1. ordered ZnS0.25Te0.75 (space group P3m1): optB88-vdW elastic constant C33 97.13 GPa, elastic constant C44 18.76 GPa, Poisson's ratio (Hill average) 0.299, longitudinal speed of sound in a polycrystal 3.887 km/s, transverse speed of sound in a polycrystal 2.082 km/s, elastic Debye temperature 229.3 K